Simulation summary

When NiAs-type ScTe is calculated with DFT (PBEsol), the magnetic moment is 0.0 μB/atom.
When InAlSiO4 in P21/c is calculated with r²SCANh, the calculated least direct gap is 3.46 eV and the density is 3.69 g/cm³.